Calculated properties

H-Si(110) with one Si-H bond on each topmost Si atom, one impact of a neutral 25 eV Ar atom, along the normal, straight-in line passing 1.30 Å from H (z = +1.2 Å) and 1.31 Å from Si (z = 0), z from the top, slab at 0 K, depth convention positive below the host's highest atom / r²SCAN molecular dynamics (remark: one trajectory, not a mean) / distance from the projectile to the nearest atom at 1.2 fs: 2.97 Å / distance from the projectile to the nearest atom at 7.1 fs: 2.42 Å / distance from the projectile to the nearest atom at 13.1 fs: 2.03 Å / distance from the projectile to the nearest atom at 19.2 fs: 2.11 Å / distance from the projectile to the nearest atom at 25.9 fs: 1.96 Å / distance from the projectile to the nearest atom at 34.1 fs: 1.87 Å
bare amorphous InGaZnO₄, one impact of a neutral 35 eV Ar atom, impinging along the normal, 0.1 Å off the middle of the widest gap between top atoms, lateral distances 1.13 Å to O sitting 1.8 Å below the top and 1.83 Å to Zn sitting 2.4 Å below the top, 0 K slab, depths referenced to the host's top atom (positive below, negative above) / r²SCAN molecular dynamics (remark: one trajectory, not a mean; a learned potential made the glass) / distance from the projectile to the nearest atom at 351 fs: 3.78 Å
β-Si₃N₄(0001) surface with 6.0 OH/nm² and 6.0 NH/nm², one impact of a neutral 50 eV Ar atom, incidence angle 0° from the normal, closest approach of the incident line 1.51 Å to H 1.1 Å up and 0.44 Å to H 0.5 Å up from the top, substrate temperature 0 K, depths taken below the uppermost host atom, with negative values above it / r²SCAN molecular dynamics (remark: one trajectory, not a mean) / distance from the projectile to the nearest atom at 34.1 fs: 1.99 Å / distance from the projectile to the nearest atom at 68 fs: 2.27 Å / distance from the projectile to the nearest atom at 101.6 fs: 2.09 Å / distance from the projectile to the nearest atom at 138.4 fs: 2.78 Å / distance from the projectile to the nearest atom at 161.6 fs: 3.15 Å